Task: estimate the r2SCAN+rVV10 result for (NO)2(B2F7)(BF4) (C2).
Answer: formation energy from the elements -2.25 eV/atom

Task: estimate the HSE result for monoclinic BeSi₆C₆ (C2/m, #12) (NM calculation).
Answer: formation energy from the elements -0.14 eV/atom

Task: estimate the r2SCAN+rVV10 result for rhombohedral Al₄GaP₅ (R3m, #160).
Answer: formation energy from the elements -0.68 eV/atom

Q: What does r²SCAN give for ScMgAu2 (Fm-3m)?
A: The formation energy from the elements is -0.78 eV/atom.

Task: estimate the r²SCAN result for Sc3C2O (P-3m1).
Answer: formation energy from the elements -1.47 eV/atom

Experiment gives NaCl (Fm-3m) a formation enthalpy of -411 kJ/mol (298 K, bomb calorimetry).
Q: What does r²SCAN give for hexagonal NaCl (sodium chloride) (P6₃/mmc, #194)?
A: The formation energy from the elements is -2.07 eV/atom.

Q: What does r2SCAN+rVV10 give for Ba2SrLaZr2Ti2N8 (P4mm)?
A: The formation energy from the elements is -1.59 eV/atom.

Task: estimate the r²SCAN result for RbReN2 (Fd-3m).
Answer: formation energy from the elements -0.30 eV/atom

In experiments on SiSe2 (phase not stated), the formation enthalpy is -177.6 kJ/mol (single crystal, 298.15 K, fluorine combustion calorimetry).
Q: What does HSE give for orthorhombic SiSe₂ (silicon diselenide) (Ibam, #72)?
A: The formation energy from the elements is -0.54 eV/atom.

Task: estimate the r2SCAN+rVV10 result for cubic RhBiTe (P2₁3, #198).
Answer: formation energy from the elements -0.44 eV/atom

Task: estimate the HSE result for orthorhombic Cu₄SrRaO₈ (Cmmm, #65).
Answer: formation energy from the elements -1.20 eV/atom

Task: estimate the r²SCAN result for Hf3ZrB6 (Amm2).
Answer: formation energy from the elements -0.96 eV/atom